Computed values

[AM05] spinel MgIn₂O₄ (Fd-3m, #227): V/N = 12.8 A^3/atom